Computed values

Task: estimate the HSE06 ΔSCF on r2SCAN+rVV10 geometries result for a surface Ge atom (bonded to 3 Ge, and to Br of the adsorbate; 0.5 Å below the adsorbate-free surface's top heavy atom) beside reacted HBr (split into Br (on Ge) and H (on Ge)) on clean Ge(100)-p(2×2) with buckled dimers (coverage 0.78 per nm²) (remark: its lab check passed, but had no case like this; a 3p hole stands in for the 3d one; other products may be lower).
Answer: binding energy E$_b$ of the germanium 3d5/2 level with respect to the vacuum level of the surface without adsorbates (calibrated to one measured line) 34.22 eV and Ge 3d5/2 binding energy shift relative to the substrate peak 0.40 eV

Task: estimate the PBEsol ΔSCF on r2SCAN+rVV10 geometries result for a surface Ge atom (bonded to 3 Si, and to Al of the adsorbate; 0.3 Å below the adsorbate-free surface's top heavy atom) beside reacted AlMe3 (split into C2H6Al (on Ge and Si) and CH3 (on Si)) on bare Si0.5Ge0.5(100), with buckled dimers (p(2×2)) (coverage 0.82 per nm²) (remark: its lab check passed, but had no case like this; one random arrangement of the alloy; a 3p hole stands in for the 3d one; other products may be lower).
Answer: binding energy E$_b$ of the germanium 3d5/2 level with respect to the vacuum level of the surface without adsorbates (calibrated to one measured line) 33.89 eV and Ge 3d5/2 binding energy shift relative to the substrate peak -0.03 eV